compound	symmetry	method	exfoliation energy per unit area [meV/Å²]	per-atom exfoliation energy [meV/atom]	Fermi-level DOS of the isolated layer [per eV per atom]	monolayer work function [eV]	layer thickness between outermost atomic planes [Å]
Sr4Ni	Cmce, #64	r2SCAN+rVV10	49.3	291	0.90	2.60	4.75